Computed values

Task: estimate the r2SCAN result for amorphous 39.1Al2O3–49.6ZrO2–11.3La2O3 (mol%) (remark: a learned potential made the glass).
Answer: static dielectric constant 16.3

Q: What does r2SCAN give for amorphous La60Hf40 oxynitride with 39% N (remark: a learned potential made the glass)?
A: The static dielectric constant is 24.0.